Mn8Co10NiPd (space group I4/mmm, #139), +1.2% (001) biaxial strain by DFT (PBEsol) → a 4.000 Å, c-axis length 28.16 Å, volumetric mass density 8.801 g/cm3, mean NN distance 2.423 Å, min. Ni–1NN distance 2.536 Å, maximum distance from Ni to its first-shell neighbors 2.850 Å
RuRh4Ni5 (space group P3m1, #156) by r2SCAN meta-GGA (remark: doubtful) → mean atomic volume 12.4 Å³ per atom
WHfSi3C5 (space group P3m1) by PET-OMat-S (machine-learned potential) (remark: without LO-TO splitting) → highest Γ-point phonon frequency 843 cm⁻¹
CsRbLa2O4 (space group P-6m2, #187), uniaxially strained by -1% along [1-100] by DFT-LDA → strain energy Es 0.827 meV/atom, longitudinal stress in uniaxial tension (+) or compression (−) -1.330 GPa
Sr2MnN2O8 (space group C2/m, #12) by MACE-MPA-0 (machine-learned potential) → bulk modulus K 59 GPa
Ba3CoC4 (space group C2/m, #12) by r²SCAN+rVV10 → electronic density of states near the Fermi level (within about 0.2 eV) 0.400 states/eV per atom
Ba2Mo2NO5 (space group P4/mmm, #123) by r2SCAN meta-GGA → a 4.037 Å, c-axis length 8.080 Å, volumetric mass density 7.069 g/cm3, mean NN distance 2.166 Å
B1 AlN, uniaxially strained by -1% along [110] by DFT-LDA → hole effective mass (harmonic mean over directions) 0.615 m_e, strain energy Es 1.521 meV/atom, longitudinal stress in uniaxial tension (+) or compression (−) -6.142 GPa
GeMn3NiO7 (space group P63, #173) by r2SCAN meta-GGA → maximum atom-resolved spin moment 4.150 μB
Ta4MoSSe9 (space group R3m, #160), +1.2% (0001) biaxial strain by BEEF-vdW → electronic density of states near the Fermi level (within about 0.4 eV) 0.547 states/eV per atom
Ga2Si2S7 (space group C2/m, #12) by evGW0@r²SCAN → calculated band gap Eg 2.57 eV
ScHfTaO6 (space group P-31c), -2.25% biaxial strain in the (0001) plane by DFT (PBEsol) → mean atomic volume 11.8 Å³ per atom
BaSeCl (space group Immm, #71) by DFT (PBEsol) → formation energy from the elements -1.99 eV per atom
CsCl-type BaO (space group Pm-3m, #221) by r2SCAN meta-GGA → mean atomic volume 18.3 Å³ per atom
ZnIn5 (space group Cmmm, #65) by r2SCAN meta-GGA → formation energy from the elements 0.07 eV per atom
Ir2PtAl3 (space group P4/mmm, #123) by DFT (PBEsol) (remark: without LO-TO splitting) → highest Γ-point phonon frequency 410 cm⁻¹